{"formula": "ZrV2N", "sg": "Cmmm", "case": "at 5 GPa", "xc": "r²SCAN", "V/N [Å³ per atom]": 13.0}
{"formula": "LaPt", "sg": "P6₃/mmc", "xc": "BEEF-vdW", "V/N [Å³ per atom]": 27.6}